Calculations on Fe3Ni13 (space group P-6m2) with r²SCAN yield a net moment of 1.15 μB per atom.
With r2SCAN+rVV10, we obtain for Al₂MgPo₄ (space group P3̄m1) a volume of 33.8 Å³ per atom.
Calculations on CdMg₃S₄ (space group P4̄3m) with HSE06 yield a volume of 23.3 Å³ per atom.
With r²SCAN, we obtain for the (2 3 1) facet of Ni₄Nb (space group I4/m) (NSP calculation) a work function of 4.66 eV.
Calculations on InAgSc₂ (space group Fm3̄m) with r²SCAN yield a net moment of 0.00 μB per atom.
Calculations on Co₇Ti₆ (space group R3̄m) with r²SCAN yield a net moment of 0.45 μB per atom.
With the study of doping limits (r2SCAN, against HSE06's band edges), we obtain for ZnCdSeS (space group I2₁2₁2₁) a p-type doping limit above the valence-band top of -0.23 eV and a n-type doping limit below the conduction-band bottom of -0.54 eV.
With r²SCAN, we obtain for the (001) surface of Mn6FeSnN2 (space group P4/mmm) (remark: on the Mn2N side of (001), next to Mn) a barrier to splitting gaseous H2 in r2SCAN of 0.638 eV and a transition-state energy for splitting H2 in r2SCAN of 0.64 eV.
With r²SCAN, we obtain for NiRu63 (space group Fmm2) a density of 12.39 g/cm³, an energy above competing phases of 8 meV/atom, a cohesive energy of 6.26 eV/atom and a states at Fermi level of 0.77 per eV per atom.
Calculations on ZnDyKO₃ (space group Cmcm) with HSE06 (remark: 4f levels left out) yield a calculated band gap of 4.29 eV.
Calculations on LaAsTe (space group Pnma) with r²SCAN yield an energy of formation of -1.51 eV per atom.
Calculations on CsPrC₂O₆ (space group P1̄) with HSE06 (remark: 4f levels left out) yield a calculated least direct gap of 6.56 eV.
Calculations on HgCu₂GeSe₂S₂ (space group C2) with HSE06 yield a calculated least direct gap of 0.79 eV.
With r²SCAN, we obtain for the (0001) facet of MgZn2-type Al₂Hf an adsorption energy of whole CH4 in r2SCAN of -0.32 eV.
Calculations on SiTe (space group Cmc2₁) with r²SCAN yield a bulk modulus of 21 GPa.
Calculations on Sc2OsRh (space group Fm-3m) with r2SCAN+rVV10 yield a shear modulus of 77 GPa and a Young's modulus of 201 GPa.
With r²SCAN, we obtain for the (-113) surface of Fe2Co13 (space group P-1) (remark: on (−113), nearest to Co and Fe) a barrier to splitting adsorbed H2O in r2SCAN of 0.76 eV, a barrier to splitting gaseous H2O in r2SCAN of 0.18 eV and a transition-state energy for splitting H2O in r2SCAN of 0.177 eV.
With r²SCAN, we obtain for Ta₄Sr₃O₁₂ (space group Im3̄m) a net moment of 0.00 μB per atom.
Calculations on BiAl₇C₃₂N₁₆H₃₂Br₂₄ (space group C2) with r2SCAN+D4 yield a net moment of 0.00 μB per atom.
With r2SCAN+rVV10, we obtain for ScY₂N₃ (space group P3̄m1) a shear modulus of 137 GPa and a Young's modulus of 329 GPa.
Calculations on the (01-12) surface of Ca3TeO6 (space group R-3) with r²SCAN yield a surface energy of 1.17 J/m².
With r²SCAN, we obtain for the (001) surface of ScRhAl (space group Pnma) a work function of 3.48 eV.
With r²SCAN, we obtain for Zr5Co4Ni (space group Cmcm) a spin polarisation of the current, negative for the minority spin of 0.00 %, a lowest plasma frequency of any direction of 1.84 eV, a highest plasma frequency of any direction of 2.37 eV, a resistivity times mean free path of 24.3 10⁻¹⁶ Ω m², a resistivity times mean free path, along the best axis of 19.5 10⁻¹⁶ Ω m² and a resistivity times mean free path, along the worst axis of 28.3 10⁻¹⁶ Ω m².
With a learned potential, on slabs that it relaxed and DFT didn't, we obtain for Hf₂Ba₃O₇ (space group I4/mmm) a mean surface energy of the equilibrium shape, from slabs that a learned potential relaxed and DFT didn't of 1.02 J/m², a share of the equilibrium shape on its main form of face, from slabs that a learned potential relaxed and DFT didn't of 46 %, a flatness of the equilibrium shape, from slabs that a learned potential relaxed and DFT didn't of 1.69, an elongation of the equilibrium shape, from slabs that a learned potential relaxed and DFT didn't of 1 and a sphericity of the equilibrium shape, from slabs that a learned potential relaxed and DFT didn't of 0.839.